Calculated properties

- Hf5IrGa2 (Fmmm), Sc substituting for Hf (6-fold site), 1 in 20: PET-OMat-S (machine-learned potential) substitutional energy -0.01 eV